Within ωB97M-V//ωB97X-D3(BJ), gaseous CoClBr (name: bromochlorocobalt) is found to have a Co 3d contribution to the hole orbital after ionisation without geometry relaxation of 76 %, a Co 4s contribution to the hole orbital after ionisation without geometry relaxation of 17 %, a Cl 3p contribution to the hole orbital after ionisation without geometry relaxation of 4 % and an RMS radius of the vertically ionized orbital of 1.0 angstrom.
Within LAK + Landauer transport, the asymmetric Σ75 grain boundary (3 -4 0)/(2 -11 10) (52.2°) of Ir (fcc) with O at the interface (lowest-energy configuration from the search, coverage 5.41 nm⁻²) (remark: the same calculation in r2SCAN missed its lab check on pure metals' clean boundaries; the solute changed the boundary's structure; a lower structure may exist) is found to have a change in specific resistance relative to the clean grain boundary of 0.146 fΩ m², a resistance–area product (RA) of 0.762 fΩ m², a mean reflection coefficient for electrons arriving from the (3 -4 0) grain of 60.6 %, a mean reflection coefficient for electrons arriving from the (2 -11 10) grain of 59.9 % and a specific Landauer conductance (per unit area) of 0.7909 ×10¹⁵ S/m².
The reaction [C5H13O2Si]* + Ru(tmm)(CO)3 → [C5H13O2Si]Ru(tmm)(CO)2* + CO (Ru(tmm)(CO)3 = tricarbonyl(trimethylenemethane)ruthenium) at a full inhibitor layer of trimethoxy(propyl)silane (bound by Si(nPr)(OMe)3 + H* → SiC5H13O2* + CH4O; 1.8 per nm²) on TiN(111) with a full monolayer of O at the next-layer N lattice sites and 1/3 ML H bonded to O (lateral cell area 1.62 nm², under 10 Pa of gas) was studied in transition-state theory on rev-vdW-DF2//r²SCAN+rVV10 (remark: not checked against measurements; with estimated vibrations), where its Arrhenius activation energy for reaction from the adsorbed state (250 °C) equals 2.05 eV, its log10 k_fwd (k_fwd in s⁻¹, adsorbed reactant) at 250 °C equals -6.5, its log10(k_rev/s⁻¹) at 250 °C equals 9.5, its Arrhenius activation energy for desorption of the gaseous product at 250 °C equals 0.13 eV, its lg(k_des/s⁻¹) for gaseous product desorption, T = 250 °C equals 12.5 and its log10 of the probability of reaction per gas-surface collision at 250 °C equals -20.3.
Within PBEsol (partly with r²SCAN force constants) + T-matrix and Boltzmann transport, Pt on Si's site in 3C-SiC (F-43m) (charge +2, no free-carrier scattering, 1e20 defects/cm³) (remark: the same calculation in r2SCAN missed its lab check on dopants that give free carriers; the defect's scattering is probably a little low; from a small supercell, whose images affect the defect strongly) is found to have a reduction in lattice thermal conductivity at room temperature of 68 % and an extra thermal resistivity at room temperature of 4.3 m K/kW.
Within PBE0-D3(BJ)//ωB97X-D3(BJ), the gas-phase ion-pair formation e⁻ + AlF3(PMe3) → AlF3⁻ + PMe3⁺ + e⁻ (remark: not checked against measurements) is found to have a thermodynamic threshold (T = 0 K) of 8.15 eV.
N on O's site in a stack of monoclinic HfO₂(010) between TiN(001) electrodes (in m-HfO₂, 4.3 Å from the outermost atomic plane of the electrode at interface 1, coordinated by 3 Hf, 9.4×10¹³ cm⁻²) was studied in HSE06 (remark: one site in one model; includes another atom's leaving its site; includes a wider rearrangement of the stack; another form of the defect shifts it differently; only its sign was checked against measurements), where its electron barrier shift (positive for an increase in effective work function) equals 0.11 eV.
AlCl₂ adsorbed on the Rh(111) surface was studied in r²SCAN+rVV10//rev-vdW-DF2 (remark: the same calculation in rev-vdW-DF2 missed its lab check; some starts fell apart, so it may be short-lived; the slab's lower magnetic state isn't used), where its ΔE_f (vs. Al(s), HCl(g), H₂(g)) equals -4.37 eV.
Within a mean-field microkinetic model on r²SCAN+rVV10//rev-vdW-DF2 (worse than guessing on published processes), thermal ALD of Ni2Si on Ni-terminated δ-Ni2Si(100) (axes b < a < c) from NiCp(NO), then SiCl4, then H2 (doses: 10 Pa for 2 s then 100 Pa for 10 s then 100 Pa for 10 s, with 5 s purges) (remark: this model missed its lab check; the precursor already loosens a ligand as it lands; the model has no sink for the precursor's carbon, so any that stays limits growth; self-limited growth, off the film's composition) is found to have a net Ni growth per cycle at 300 °C of 4.8 atoms/nm², a net Si growth per cycle at 300 °C of 1.2 atoms/nm², a net Ni growth per cycle at 400 °C of 6.9 atoms/nm² and a net Si growth per cycle at 400 °C of 1.8 atoms/nm².
An O atom (bonded to 1 In, 1 Ga and 1 Zn; 2.73 Å from the defect) at interstitial H (charge +1; as a hydroxyl; nearest metals Zn at 2.2 Å, Zn at 2.5 Å, In at 2.6 Å, In at 2.8 Å and In at 2.8 Å) in a-In–Ga–Zn–O with cation ratio In:Ga:Zn = 1:1:2 was studied in HSE06 on r²SCAN geometries (remark: such values missed their lab check; a learned potential made the glass), where its ¹⁷O quadrupole coupling constant (C_Q) equals 4.41 MHz.
amorphous solid Ir₈₀N₂₀ (quenched from the melt, no thermal motion) was studied in LDA + Kubo-Greenwood on PBEsol geometries (remark: the same calculation in r2SCAN missed its lab check on glasses; some light atoms bonded to each other; a learned potential made the glass), where its electrical resistivity in the T → 0 limit equals 116 μΩ-cm.
Within r²SCAN+rVV10, a C atom (in C4H12NSi; bonded to N and 3 C) of reacted SiH2(NHtBu)2 (split into C4H12NSi (on Hf and O) and C4H10N (on Hf)) on bare monoclinic HfO2(-111) (coverage 0.76 per nm²) (remark: other products may be lower) is found to have an internuclear distance of the carbon-nitrogen bond of 1.51 angstrom, a smallest bonded C–C distance of 1.52 angstrom, a maximum C–C bond length of 1.53 angstrom and a vertical position with respect to the top non-H surface atom prior to adsorption of 2.5 angstrom.
Within r2SCAN, the As-vacancy pair (As_N–V_N) in gallium nitride (GaN) (net charge +1 e) (remark: such values missed their lab check, which had only other elements) is found to have an initial-state shift in Ga 2p core-electron binding energy (ΔCEBE) from its perfect-crystal value, for a single atom 1.3 Å from the defect center of 0.90 eV, a Ga 2p ΔBE (initial state, defective minus perfect crystal, 2-atom average at 2.6 Å from the defect center) of 1.17 eV, a Ga 2p ΔBE (initial state, defective minus perfect crystal, 2-atom average at 2.8 Å from the defect center) of 0.44 eV, an initial-state shift in Ga 2p core-electron binding energy (ΔCEBE) from its perfect-crystal value, for a single atom 3.3 Å from the defect center of 0.79 eV and an initial-state shift in Ga 2p core-electron binding energy (ΔCEBE) from its perfect-crystal value, for a single atom 3.7 Å from the defect center of 0.40 eV.
A Zn atom (bonded to 4 O; 2.41 Å from the defect) at interstitial H (charge -1; as a hydroxyl; nearest metals Zn at 2.4 Å, Zn at 2.4 Å, Ga at 2.6 Å, In at 2.9 Å and In at 3.5 Å) in a-InGaZnO₄ (low density, 5.24 g/cc) was studied in HSE06 on r²SCAN geometries (remark: such values missed their lab check; a learned potential made the glass; it may ionize in a larger cell; metals trap two of the electrons, and in HSE06 such forms are almost never as stable as charge +1), where its ⁶⁷Zn quadrupolar coupling constant C_Q equals 34.7 MHz.
Within PBE0-D3(BJ)/SMD//B3LYP-D4 with no outer waters, the aqueous half-reaction [CrO3Cl]⁻ + 2 H2O + 3 H⁺ + 3 e⁻ ⇌ [CrCl(OH)3(H2O)2]⁻ (remark: the same calculation in ωB97M-V/SMD missed its lab check; the method's mean absolute error on like measurements is 0.38 V) is found to have a standard reduction potential vs. SHE of 0.98 V.
Within r2SCAN, P-doped Si₃Ge (P-4m2, 6.25% of Ge sites substituted, 7.5×10²⁰ cm⁻³) (ordered alloy, neutral dopants in a periodic supercell, undoped r2SCAN lattice parameters, without SOC) (remark: the same calculation in HSE06 missed its lab check) is found to have a calculated change in the gap between the host-like VBM and CBM on doping of -0.007 eV.
The reaction O-H* + Hf(NMe2)4 → O-Hf(NMe2)3* + HNMe2 (Hf(NMe2)4 = tetrakis(dimethylamido)hafnium) at a full inhibitor layer of acetic acid (bound by AcOH + OH* → C2H3O2* + H2O; 3.4 per nm²), less one molecule per cell, on amorphous WO3 with 4.1 OH per nm² (a model of tungsten's native oxide) (1.46 nm² cell) was studied in HSE06-D3(BJ)//r²SCAN+rVV10 (remark: not checked against measurements; from a constrained structure, not a true saddle; its electronic state is in doubt; may be too low, as electrons probably enter the slab's coarsely sampled conduction band; one patch of a glass that a learned potential made; the constraint may raise the top), where its transition-state energy relative to the separated reactants equals -0.36 eV, its activation energy E_a referenced to the adsorbed state equals 1.09 eV and its ΔE‡ shift of the TS level by the inhibitor (inhibited − uninhibited, best site on each) equals 0.89 eV.
The reaction WF6 → WF5* + F* (with further changes of bonds) on disordered RuO₂ layer on Ru(0001), with 3.8 OH per nm² (a model of ruthenium's native oxide) (lateral cell area 1.57 nm², under 10 Pa of gas) was studied in transition-state theory on r²SCAN+rVV10 (remark: this method missed its lab check on sticking probabilities; one patch of a glass that a learned potential made; other bonds change too), where its log10(k_rev/s⁻¹) at 250 °C equals 2.5.
Within B2GP-PLYP-D3(BJ)//ωB97X-D3(BJ), the gas-phase dissociative electron attachment e⁻ + InF2Br → InFBr + F⁻ (remark: not checked against measurements) is found to have a thermodynamic threshold (T = 0 K) of 1.00 eV.
gaseous AlMe(OEt) (name: ethoxo(methyl)aluminium) was studied in ωB97X-D3(BJ), where its Hirshfeld charge q(Al) equals 0.40 e, its methyl ligand charge (Hirshfeld) equals -0.15 e, its ethoxide ligand charge (Hirshfeld) equals -0.25 e, its Hirshfeld atomic spin population of aluminum equals 0.78, its CH3 spin population (Hirshfeld) equals 0.14 and its Hirshfeld (stockholder) spin population on the OCH₂CH₃ ligand equals 0.08.
The reaction HfI2* + 2 F* → Hf vacancy + HfF2I2(g) at a top Hf atom (originally bonded to 6 F) on amorphous HfF₄ model (A = 1.39 nm² per surface cell) was studied in r²SCAN+rVV10 (remark: not checked against measurements; one site of one small amorphous model), where its etch product desorption energy equals 2.88 eV.
the gas-phase ion-pair formation e⁻ + AlCl(PH3) → Al(PH3)⁺ + Cl⁻ + e⁻ was studied in ωB97M-V//ωB97X-D3(BJ) (remark: not checked against measurements), where its thermodynamic threshold (T = 0 K) equals 6.73 eV.
Within r²SCAN-D4//ωB97X-D3(BJ), RuHCl → RuH + Cl (gas phase) (remark: not checked against measurements; a ground state's spin is unsure) is found to have a bond dissociation energy at 0 K of 3.63 eV.
Within r²SCAN+rVV10, the etch step (*O)Si(CH3)3 + HCl(g) → *OH + SiCl(CH3)3(g) (HCl breaking the last Si-O back bond) on (101)-oriented α-cristobalite SiO₂ with 4.9 single surface silanol groups per square nanometer (1.63 nm² slab model) (remark: so low a frequency is only rough) is found to have a lower-bound value of the transition structure's imaginary frequency of 160 1/cm.
an isolated neutral Fe–Hf atom pair (lowest electronic state found, classical scattering, repulsive part of the potential, vs. center-of-mass energy) was studied in scalar-relativistic r²SCAN (remark: not checked against measurements), where its MTCS at 100 eV equals 3.77 Å², its MTCS at 300 eV equals 2.53 Å², its MTCS at 1000 eV equals 1.50 Å² and its MTCS at 3000 eV equals 0.837 Å².